Simulation summary

Crystal, Case, Theory, Remark, in-plane cation–anion polar displacement magnitude δ∥ at the film center [Å], "Magnitude of the cation off-centring relative to the anions, perpendicular to the surface, at the centre of the film [Å]"
"substrate-free Hf₀.₅Zr₀.₅O₂ film 8 cation layers thick, cut parallel to the (112) plane of the tetragonal P42/nmc crystal", "indexed with a = 3.6 Å, b = 3.6 Å, c = 5.2 Å, alternating Hf/Zr planes, (2×1) surface cell, unpassivated", r²SCAN+rVV10, not checked against measurements; it may have no barrier to the lower form; only metastable, 0.035, 0.000
M-phase (P21/c) HfO₂ (101) film with 5 layers of metal ions and vacuum on both sides, clean surface, r²SCAN+rVV10, not checked against measurements, 0.023, 0.007
a free-standing (210) film of 3 cation layers cut from antipolar orthorhombic (Pbca) ZrO2, "indexed on a 10.1 × 5.3 × 5.1 Å cell, bare", r²SCAN+rVV10, not checked against measurements; it may have no barrier to the lower form; only metastable, 0.093, 0.060